We ran DFT-HSE06 on RhPt2 (space group Immm) and found that its lowest zone-center optical phonon frequency (negative if imaginary) is 110.8 cm^-1.
When ordered Mg0.5Zn0.5O (space group P-4m2) (+2% isotropic strain within the (001) plane) is calculated with DFT-r2SCAN, the lattice thermal conductivity at room temperature, averaged over x, y and z is 31.10 W/mK, the 300 K lattice thermal conductivity (LTC) transverse to the c axis is 35.32 W/mK, the κ_L,c(300 K) is 22.65 W/mK and the lattice thermal conductivity (κ_xx + κ_yy + κ_zz)/3 at room temperature with one isotope per element is 33.20 W/mK.
We ran DFT (LDA) on Ca4AsSeSCl (space group I-4m2) (+0.5% uniaxial strain along [100]) and found that its V/N is 23.8 Å³ per atom.
When CsRbK4Te2H2 (space group I4/mmm) (-4.5% uniaxial strain along [110]) is calculated with AM05, the energy difference ΔE with respect to the unstrained lattice is 6.308 meV per atom and the uniaxial stress (tension positive) is -1.399 GPa.
We ran DFT-PBEsol on CaMgLi (space group I4mm) and found that its V/N is 26.7 Å³ per atom.
When VW (space group Fd-3m) (-0.75% isotropic strain within the (111) plane) is calculated with DFT-HSE06, the density of electronic states g(E) within roughly 0.2 eV on either side of the Fermi level is 0.726 states/eV per atom, the mean magnitude of the group velocity on the Fermi surface is 6.175 10⁵ m/s, the energy difference ΔE with respect to the unstrained lattice is -1.799 meV per atom and the ⟨σ_∥⟩ (tension positive) is 2.123 GPa.
When VCu (space group Pmma) (on the lattice of VPt) is calculated with DFT-r2SCAN, the density of electronic states g(E) within roughly 0.2 eV on either side of the Fermi level is 1.012 states/eV per atom, the mean magnitude of the group velocity on the Fermi surface is 2.746 10⁵ m/s, the Drude plasma energy ħω_p averaged over directions is 4.170 eV and the mean ρ_0 × λ over crystal directions is 9.008 10⁻¹⁶ Ω m².
When LaPrSc2Pt4Zn2 (space group C222) is calculated with DFT-HSE06, the magnetic moment per atom is 0.22 μB/atom.